Calculated properties

1. Cu₂Pa₄O₁₁ (space group C2/c, #15), N_O center: r2SCAN, against HSE06's band edges donor energy level below the bottom of the conduction band 2.90 eV, EA − EV of the dopant 1.09 eV, deepest defect energy level (above the VBM or below the CBM, whichever is closer) 1.09 eV
2. Ca₄Zn₂Sb₂Te₃ (space group P3̄m1, #164): r2SCAN+rVV10 mean atomic volume 28.8 Å3/atom
3. Bi₄Nb₄O₁₅Cl₂ (space group P1̄, #2): r2SCAN+D4 mean atomic volume 15.0 Å3/atom
4. K₂FeGeSi₂O₉ (space group P1̄, #2): r2SCAN+U mean atomic volume 12.8 Å3/atom
5. Sc₃BO₂ (space group P6₃/mmc, #194): r²SCAN magnetic moment 0.00 μB per atom
6. NbS₂I₂ (space group C2/m, #12), Hᵢ center: r2SCAN+rVV10, against HSE06's band edges donor energy level below the bottom of the conduction band 1.64 eV, acceptor level position above Ev 1.04 eV, deepest defect energy level (above the VBM or below the CBM, whichever is closer) 1.04 eV, E_f(H_i⁺, EF = E_VBM) 1.18 eV
7. Nb₄Co₃NiSn₄ (space group P4̄3m, #215), (111) slab, ISPIN = 1: r²SCAN surface energy 1.96 J/m^2
8. ordered WGe₁.₅Si₀.₅ (space group P4̄m2, #115), (100) slab: r²SCAN surface energy 2.07 J/m^2
9. Hf3Ni2Si3 (space group Cmcm), (010) surface, no spin: r²SCAN work function 3.48 eV
10. CsHf3Sn2Bi3 (space group P6/mmm): r2SCAN+rVV10 calculated Eg 0.00 eV
11. Sc₆Ni₁₃Pt₃Si₇ (space group R3m, #160): r²SCAN G-modulus 82 GPa, E 212 GPa
12. beta-NaFeO2-type LiInS₂: HSE calculated Eg 3.36 eV; vs measured: band gap 3.59 eV (298 K)
13. BaV₂O₅(SeO₃) (space group Pnma, #62): r²SCAN electronic part of the relative permittivity at the r²SCAN level 4.23
14. SrCaBe(SO₄)F₄ (space group I4̄m2, #119): HSE calculated minimum direct band gap 8.26 eV
15. MoRh₂Pt₆ (space group P3̄1m, #162): r²SCAN crystallographic density Dx 18.22 g/cm^3, ΔE vs. competing phases 57 meV per atom, cohesive energy 5.79 eV atom⁻¹, N(EF) 1.11 per eV per atom
16. Dy₃CdO₂(BH₄)₂Br₄F (space group P3, #143), (0001) slab: band alignment (HSE06, as a correction to r2SCAN+rVV10) (remark: 4f levels left out) HSE06 limiting barrier height for carriers from GaAs 0.65 eV, hole barrier height Φh from GaAs (HSE06, most stable facet) 2.96 eV, ΔEc relative to GaAs (HSE06, most stable surface) 0.65 eV